## GeSnSSe (R3m), (11-20) surface, 8.0 Å film
HSE06@PBE results
E_vac − E_VBM: 4.94 eV